Computed values

NH3/θ-CuAl2(101) (Al/Cu-terminated), 1.41 nm² cell; harmonic free energies on RPBE//rev-vdW-DF2 (remark: not checked against measurements; rough, and ignores reactions); equilibrium coverage (200 °C, under 10 Pa of NH3) 0.0 per nm²; equilibrium coverage (300 °C, under 10 Pa of NH3) 0.0 per nm²; equilibrium coverage (400 °C, under 10 Pa of NH3) 0.0 per nm²